{"formula": "B51C49 glass (density 1.772 g/cm³)", "xc": "r2SCAN+rVV10", "remark": "a learned potential made the glass", "cv (harmonic, 500 K) [J/g·K]": 1.52, "cv (harmonic, 600 K) [J/g·K]": 1.68}
{"formula": "ZrO2-Al2O3 glass (molar ratio 96.9:3.1)", "xc": "r2SCAN+rVV10", "remark": "a learned potential made the glass", "cv (harmonic, 500 K) [J/g·K]": 0.556, "cv (harmonic, 600 K) [J/g·K]": 0.574}
{"formula": "amorphous Ta65Al27Zr8 oxide", "xc": "r2SCAN+rVV10", "remark": "a learned potential made the glass", "cv (harmonic, 500 K) [J/g·K]": 0.412, "cv (harmonic, 600 K) [J/g·K]": 0.429}
{"formula": "Ge48S37Se15 glass", "xc": "r2SCAN+rVV10", "remark": "a learned potential made the glass", "cv (harmonic, 100 K) [J/g·K]": 0.256, "cv (harmonic, 150 K) [J/g·K]": 0.323, "cv (harmonic, 200 K) [J/g·K]": 0.360, "cv (harmonic, 250 K) [J/g·K]": 0.380, "cv (harmonic, 300 K) [J/g·K]": 0.393, "cv (harmonic, 400 K) [J/g·K]": 0.407}